Calculated properties

HSE predicts that tetragonal NbPd$_{12}$Sn$_3$ (P4/mmm) has a density of states within about 0.4 eV of the Fermi level of 0.264 states/eV per atom.

vdW-DF-cx predicts that a substitutional S impurity at the O site (next to 2 H and 1 Se) in monoclinic CaH$_4$O$_6$Se (C2/c) (substituted fraction x = 1/12) has a substitution energy of 1.8 eV.

SG4 predicts that a substitutional Ir impurity at the Pt site in monoclinic PPd$_3$Pt (C2/m) (substituted fraction x = 1/6) has a density of states within about 0.4 eV of the Fermi level of 0.532 states/eV per atom.

r²SCAN gives orthorhombic Al$_3$TaTi$_2$ (Cmmm) a density of states within about 0.2 eV of the Fermi level of 0.596 states/eV per atom.

r²SCAN predicts that the (110) surface of WCrB2 (I41md) (5.3 Å film) has a density of states within about 0.4 eV of the Fermi level of 0.558 states/eV per atom.

HSE gives a substitutional Mo impurity at the Sc site in hexagonal AsSc$_2$Se (P6$_3$/mmc) (substituted fraction x = 1/16) a density of states within about 0.4 eV of the Fermi level of 0.295 states/eV per atom.

r²SCAN predicts that triclinic Al$_3$In$_3$P$_4$Sb$_2$ (P1) has a lattice constant a of 4.157 Å, a lattice constant b of 6.853 Å and a lattice constant c of 11.05 Å.

GGA-PBEsol predicts that the (100) facet of monoclinic Cr$_2$N$_5$Zr$_3$ (C2/m) (film thickness 17.5 Å) has a mean distance to the nearest neighbour of 2.090 Å, a distance between the film's outermost nuclei of 16.46 Å and a shortest distance between two atoms of 1.954 Å.

r²SCAN predicts that the (110) surface of SnGe3 (I-42d) (10.4 Å film, hydrogen-capped) has an electron affinity of 3.6 eV.

GGA-PBEsol gives tetragonal CoPt$_3$Si$_4$Zr$_2$ (P-4m2) a density of states within about 0.4 eV of the Fermi level of 0.325 states/eV per atom and a spin polarisation near the Fermi level of 6.03 %.

GGA-PBEsol gives the (010) surface of Pt3Ni4 (Immm) (3.6 Å film) a surface energy of 2.4 J/m².

r²SCAN gives the (11-20) facet of rhombohedral CHf$_2$Mg (R3m) (film thickness 4.9 Å) a surface energy of 2.1 J/m².